According to PBEsol (partly with r²SCAN force constants) + T-matrix and Boltzmann transport, a Pb substitutional on Si in 4H-silicon carbide (polytype 4H, site Si_h, defect charge q = 0, directional avg.) (remark: the same calculation in r2SCAN missed its lab check; from a small supercell, whose images affect the defect strongly) has a lattice thermal conductivity (LTC) with 1 × 10^17 defects/cm^3 at room temperature of 418 W/(m·K), a lattice component of the thermal conductivity at room temperature with 1 × 10¹⁸ defects per cm³ of 382 W/(m·K), a phonon contribution to the thermal conductivity at room temperature with 1 × 10¹⁹ defects per cm³ of 281 W/(m·K) and a lattice thermal conductivity κL (300 K, 1e20 defects/cm³) of 130 W/(m·K).